Computed values

r²SCAN+rVV10 predicts that orthorhombic LaYS3 in Pnma, no. 62 has a √⟨u_a²⟩ of La at 298 K of 0.086 angstrom, a root-mean-square displacement of lanthanum atoms along b at 298 K of 0.129 angstrom, a root-mean-square displacement of lanthanum along the c axis at 298 K of 0.107 angstrom, a √⟨u_a²⟩ of Y at 298 K of 0.085 angstrom, a root-mean-square displacement of yttrium atoms along b at 298 K of 0.091 angstrom and a root-mean-square displacement of yttrium along the c axis at 298 K of 0.096 angstrom.

r²SCAN+U gives NiTeO4 in Imma a √⟨u_a²⟩ of Ni at 298 K of 0.076 angstrom, a root-mean-square displacement of nickel atoms along b at 298 K of 0.076 angstrom, a root-mean-square displacement of nickel along the c axis at 298 K of 0.075 angstrom, a √⟨u_a²⟩ of Te at 298 K of 0.075 angstrom, a root-mean-square displacement of tellurium atoms along b at 298 K of 0.054 angstrom and a root-mean-square displacement of tellurium along the c axis at 298 K of 0.067 angstrom.

r²SCAN+U predicts that epsilon-TiO has a root-mean-square displacement of titanium along the c axis at 298 K of 0.053 angstrom, an rms vibrational amplitude of titanium in a direction perpendicular to c at 298 K of 0.055 angstrom, a root-mean-square displacement of oxygen along the c axis at 298 K of 0.064 angstrom and an rms vibrational amplitude of oxygen in a direction perpendicular to c at 298 K of 0.061 angstrom.

r²SCAN predicts that triclinic CuNbO3F in P-1, no. 2 has a √⟨u_a²⟩ of O at 298 K of 0.103 angstrom, a root-mean-square displacement of oxygen atoms along b at 298 K of 0.105 angstrom, a root-mean-square displacement of oxygen along the c axis at 298 K of 0.081 angstrom, a √⟨u_a²⟩ of F at 298 K of 0.106 angstrom, a root-mean-square displacement of fluorine atoms along b at 298 K of 0.090 angstrom and a root-mean-square displacement of fluorine along the c axis at 298 K of 0.106 angstrom.

r²SCAN gives SrBi2O6 in P-31m a root-mean-square displacement of strontium along the c axis at 298 K of 0.083 angstrom, an rms vibrational amplitude of strontium in a direction perpendicular to c at 298 K of 0.100 angstrom, a root-mean-square displacement of bismuth along the c axis at 298 K of 0.093 angstrom, an rms vibrational amplitude of bismuth in a direction perpendicular to c at 298 K of 0.070 angstrom, a root-mean-square displacement of oxygen along the c axis at 298 K of 0.106 angstrom and an rms vibrational amplitude of oxygen in a direction perpendicular to c at 298 K of 0.100 angstrom.

r²SCAN+U predicts that AlVO3 in P-1 has a √⟨u_a²⟩ of O at 298 K of 0.063 angstrom, a root-mean-square displacement of oxygen atoms along b at 298 K of 0.062 angstrom and a root-mean-square displacement of oxygen along the c axis at 298 K of 0.065 angstrom.

r²SCAN+U predicts that O′3-type Na3Co2SbO6 has a √⟨u_a²⟩ of Na at 298 K of 0.099 angstrom, a root-mean-square displacement of sodium atoms along b at 298 K of 0.095 angstrom, a root-mean-square displacement of sodium along the c axis at 298 K of 0.092 angstrom, a √⟨u_a²⟩ of Co at 298 K of 0.065 angstrom, a root-mean-square displacement of cobalt atoms along b at 298 K of 0.064 angstrom and a root-mean-square displacement of cobalt along the c axis at 298 K of 0.079 angstrom.

r²SCAN+U gives tetragonal FeTiTaO6 in P42nm, no. 102 a root-mean-square displacement of oxygen along the c axis at 298 K of 0.066 angstrom and an rms vibrational amplitude of oxygen in a direction perpendicular to c at 298 K of 0.074 angstrom.

r²SCAN+rVV10 predicts that hexagonal LaHICl in P63mc, no. 186 has a root-mean-square displacement of chlorine along the c axis at 298 K of 0.123 angstrom and an rms vibrational amplitude of chlorine in a direction perpendicular to c at 298 K of 0.123 angstrom.

r²SCAN gives β-NaGaO2 a √⟨u_a²⟩ of O at 298 K of 0.102 angstrom, a root-mean-square displacement of oxygen atoms along b at 298 K of 0.089 angstrom and a root-mean-square displacement of oxygen along the c axis at 298 K of 0.102 angstrom.

r²SCAN gives monoclinic Cs2NaMn(CN)6 in P21/c, no. 14 a √⟨u_a²⟩ of Mn at 298 K of 0.150 angstrom, a root-mean-square displacement of manganese atoms along b at 298 K of 0.142 angstrom, a root-mean-square displacement of manganese along the c axis at 298 K of 0.136 angstrom, a √⟨u_a²⟩ of C at 298 K of 0.174 angstrom, a root-mean-square displacement of carbon atoms along b at 298 K of 0.165 angstrom and a root-mean-square displacement of carbon along the c axis at 298 K of 0.161 angstrom.

r²SCAN+rVV10 gives orthorhombic Sr5As4 in Cmce, no. 64 a √⟨u_a²⟩ of Sr at 298 K of 0.100 angstrom, a root-mean-square displacement of strontium atoms along b at 298 K of 0.110 angstrom, a root-mean-square displacement of strontium along the c axis at 298 K of 0.105 angstrom, a √⟨u_a²⟩ of As at 298 K of 0.101 angstrom, a root-mean-square displacement of arsenic atoms along b at 298 K of 0.102 angstrom and a root-mean-square displacement of arsenic along the c axis at 298 K of 0.103 angstrom.

r²SCAN predicts that monoclinic K2Mg(SO4)2·6H2O in P21/c, no. 14 has a √⟨u_a²⟩ of O at 298 K of 0.154 angstrom, a root-mean-square displacement of oxygen atoms along b at 298 K of 0.161 angstrom and a root-mean-square displacement of oxygen along the c axis at 298 K of 0.158 angstrom.

r²SCAN+rVV10 predicts that orthorhombic CsTbZnSe3 in Cmcm, no. 63 has a √⟨u_a²⟩ of Cs at 298 K of 0.132 angstrom, a root-mean-square displacement of cesium atoms along b at 298 K of 0.128 angstrom, a root-mean-square displacement of cesium along the c axis at 298 K of 0.180 angstrom, a √⟨u_a²⟩ of Tb at 298 K of 0.088 angstrom, a root-mean-square displacement of terbium atoms along b at 298 K of 0.121 angstrom and a root-mean-square displacement of terbium along the c axis at 298 K of 0.091 angstrom.

r²SCAN predicts that verbeekite (PdSe2) has a √⟨u_a²⟩ of Pd at 298 K of 0.085 angstrom, a root-mean-square displacement of palladium atoms along b at 298 K of 0.099 angstrom, a root-mean-square displacement of palladium along the c axis at 298 K of 0.080 angstrom, a √⟨u_a²⟩ of Se at 298 K of 0.091 angstrom, a root-mean-square displacement of selenium atoms along b at 298 K of 0.103 angstrom and a root-mean-square displacement of selenium along the c axis at 298 K of 0.085 angstrom.

r²SCAN predicts that scheelite-type BaMoO4 in I41/a has a root-mean-square displacement of barium along the c axis at 298 K of 0.091 angstrom, an rms vibrational amplitude of barium in a direction perpendicular to c at 298 K of 0.100 angstrom, a root-mean-square displacement of molybdenum along the c axis at 298 K of 0.099 angstrom, an rms vibrational amplitude of molybdenum in a direction perpendicular to c at 298 K of 0.087 angstrom, a root-mean-square displacement of oxygen along the c axis at 298 K of 0.123 angstrom and an rms vibrational amplitude of oxygen in a direction perpendicular to c at 298 K of 0.123 angstrom.